Within transition-state theory on optB88-vdW//r²SCAN+rVV10, Hf(NO3)4 adsorbed on a full inhibitor layer of aniline (bound by aniline → C6H6N* + ½ H2; 2.7 per nm²) on W (110), bare (1.48 nm² cell, gas at 10 Pa) (remark: not checked against measurements; the adsorbed precursor is ionized, so this holds only at about one per cell; with estimated vibrations) is found to have a log10 of the equilibrium fractional coverage by the intact molecule at 250 °C, ignoring reactions of -1.0.
HfCl4 adsorbed on a full inhibitor layer of methanethiol (bound by MeSH + OH* → CH3S* + H2O; 3.3 per nm²), less one molecule per cell, on a-HfO2 with an OH site density of 6.7 sites/nm² (1.19 nm² cell, gas at 10 Pa) was studied in transition-state theory on rev-vdW-DF2//r²SCAN+rVV10 (remark: not checked against measurements; one patch of a glass that a learned potential made; with estimated vibrations), where its log10 of the equilibrium fractional coverage by the intact molecule at 250 °C, ignoring reactions equals -1.6.